DFT results

α-quartz silicon dioxide(0001), t_film = 5.5 Å; PBEsol+D3(BJ); electron affinity: 5.00 eV [measured: SiO2 (amorphous): electron affinity = 0.9 eV (298 K)]
LiAg2Br3(010) (Cmmm), t_film = 8.4 Å; HSE; electron affinity: 3.49 eV
aluminium oxide, (0001) thin film, t ≈ 9 Å, outermost Al atoms replaced with In; GGA-PBE; electron affinity: 2.41 eV
antifluorite potassium monoxide(110), t_film = 9.0 Å; r²SCAN; electron affinity: 1.07 eV
Sb4Se3Te3 (Pm), sheet, 1 layer; HSE (remark: doubtful); electron affinity: 4.59 eV
CrSBr (Pmmn), sheet, 1 layer; DFT-LDA; electron affinity: 5.60 eV
AgCuIn2S4 (I-4), (100) surface, 8.4 Å film; GGA-PBEsol; electron affinity: 4.27 eV
Ba2Si (Fm-3m), (111) surface, 4.6 Å film; r²SCAN; electron affinity: 1.74 eV